DFT results

Formula & Symmetry & Method & m_e* [m_0] \\
\hline
Rb₂NaBi & P6₃/mmc & DFT-r2SCAN & 0.10 \\